Computed values

1. α-SnO in P4/nmm, cadmium dopant on a tin site (Cd_Sn), 1 in 16: r2SCAN (remark: doubtful: it includes the strain energy of another functional's geometry) substitution energy 0.56 eV
2. delafossite YCuO2 in R-3m, Co substituting for Cu, 1 in 7: LDA+U total spin magnetic moment of the cell 2 μ_B, highest spin magnetic moment among all atomic sites 1.976 μ_B